amorphous SiO2 slab bearing 4.1 OH per square nanometer of surface, band of the antisymmetric Si-O stretch of O bonded to C and Si (mixed with the skeletal bend at Si bonded to C and three O; O-C stretch of CH3 bonded to O; one mode per cell) at the reacting site after the step O-H* + Si(nPr)(OMe)3 → O-Si(nPr)(OMe)2* + MeOH, cell area 1.5 nm² / DFT (PBEsol) (remark: such values missed their lab check in r2SCAN+rVV10; one small patch, and a learned potential made the glass; another conformer than in r2SCAN+rVV10; the product may have lower forms) / harm. freq.: 804 1/cm